First-principles data

At the r²SCAN level, polar orthorhombic (Pca21) ZrO2 with Ga on 6.25% of the cation sites and compensating vacancies on 1.56% of the O sites ((001) film, -2% biaxial strain, one Zr30Ga2O63 SQS, lowest-barrier unconstrained switching path found, 32 f.u.) (remark: not checked against measurements; its saddle is one of uniform reversal) shows an energy barrier to polarisation reversal, ΔEb of 28.4 meV per formula unit.